First-principles data

- trigonal scandium indium gallium nitride (ScInGaN₃) (space group #156), Zr substitutional on Sc (ZrSc) (site 2 of 2), 1 in every 6 substituted: HISS calculated max. energy gap near EF 2.426 eV, calculated E_gap (HOMO-LUMO) 0.000 eV
- tetragonal beryllium zinc telluride (BeZn₃Te₄) (space group #121), I substitutional on Te (ITe), 1 in every 16 substituted: HSE06 calculated max. energy gap near EF 2.500 eV, calculated E_gap (HOMO-LUMO) 0.000 eV
- tetragonal niobium cobalt gallium antimonide (Nb₂Co₂GaSb) (space group #122), Ta substitutional on Nb (TaNb), 1 in every 8 substituted: AM05 calculated max. energy gap near EF 0.749 eV, calculated E_gap (HOMO-LUMO) 0.749 eV
- orthorhombic strontium vanadium oxide (SrV₃O₇) (space group #59): EV93 calculated max. energy gap near EF 1.008 eV, calculated E_gap (HOMO-LUMO) 1.008 eV